Within optB88-vdW//rev-vdW-DF2, the reaction Ti(CH3)Cl3(g) + Si2Cl6(g) + 5 H2(g) → TiSi2(s) + CH4(g) + 9 HCl(g) (remark: this method missed its lab check, putting depositions too far uphill) is found to have an electronic reaction energy of 6.39 eV, a reaction free energy with each gas at 1 bar (200 °C) of 4.50 eV, a reaction free energy with each gas at 1 bar (300 °C) of 4.09 eV and a reaction free energy with each gas at 1 bar (400 °C) of 3.69 eV.
the reaction 4/5 Ti5Si3(s) + TiCl4(g) → 3/5 Ti5Si4(s) + 2 TiCl2(s) was studied in optB88-vdW//rev-vdW-DF2 (remark: this method missed its lab check, putting depositions too far uphill), where its electronic reaction energy equals -1.72 eV, its reaction free energy with each gas at 1 bar (200 °C) equals -0.50 eV, its reaction free energy with each gas at 1 bar (300 °C) equals -0.27 eV and its reaction free energy with each gas at 1 bar (400 °C) equals -0.03 eV.